DFT results

When a neutral Al-on-Mg antisite (next to 4 Al, 9 Mg and 1 Sr) in SrMg7Al5 (Cm) (26-atom cell, from the pure elements) is calculated with OFR2 (remark: doubtful: it includes the strain energy of another functional's geometry), the formation energy is 0.19 eV.
We ran LDA on neutral O at an interstitial site (O(i)) in BaMg2AgIn (I4mm, #107) (45-site supercell, all Δμ = 0 relative to the elemental phases) (remark: doubtful: it includes the strain energy of another functional's geometry) and found that its formation energy is -4.11 eV.
When a neutral Ta vacancy (site 2 of 5) in Ta5Nb3C4 (Cm) (36-atom cell, from the pure elements) is calculated with r²SCAN, the formation energy is 5.28 eV.
We ran r2SCAN+D4 on neutral Cd on the Te site (CdTe) (site 6 of 6) in CdHgTe2 (P3m1, #156) (36-site supercell, all Δμ = 0 relative to the elemental phases) and found that its formation energy is 2.17 eV.
When a neutral vacancy on the Sr sublattice (VSr) in SrCu2Al3 (Cmcm, #63) (24-site supercell, all Δμ = 0 relative to the elemental phases) is calculated with HSE06 (remark: doubtful: it includes the strain energy of another functional's geometry), the formation energy is 2.35 eV.
We ran r2SCAN+SOC on a neutral Hf self-interstitial (Hf(i)) in Hf3C2Sb (P6_3/mmc, #194) (36-site supercell, all Δμ = 0 relative to the elemental phases) (remark: doubtful: it includes the strain energy of another functional's geometry) and found that its formation energy is 4.75 eV.
We ran vdW-DF-C09 on neutral Al on the In site (AlIn) in InAl3N4 (P2_1, #4) (32-site supercell, all Δμ = 0 relative to the elemental phases) (remark: doubtful: it includes the strain energy of another functional's geometry) and found that its formation energy is -3.17 eV.
When a neutral vacancy on the Fe sublattice (VFe) in ScFe2CP (Cmcm, #63) (30-site supercell, all Δμ = 0 relative to the elemental phases) is calculated with PET-OMat-S (machine-learned potential), the formation energy is 2.44 eV.
When a neutral Si self-interstitial (Si(i)) in SrNiSi2 (R3m, #160) (32-site supercell, all Δμ = 0 relative to the elemental phases) is calculated with HSE06 (remark: doubtful: it includes the strain energy of another functional's geometry), the formation energy is 1.80 eV.
We ran r²SCAN on a neutral Se vacancy in Zn4S2SeTe (P-4m2) (32-atom cell, from the pure elements) and found that its formation energy is 3.95 eV.
We ran BEEF-vdW on neutral H at an interstitial site (H(i)) in Ta2V3Sn (P6_3/mmc, #194) (36-site supercell, all Δμ = 0 relative to the elemental phases) (remark: doubtful: it includes the strain energy of another functional's geometry) and found that its formation energy is -0.37 eV.
When a neutral vacancy on the Ir sublattice (VIr) (site 3 of 3) in Ti6WIr5 (Cmmm, #65) (36-site supercell, all Δμ = 0 relative to the elemental phases) is calculated with PBEsol, the formation energy is 1.53 eV.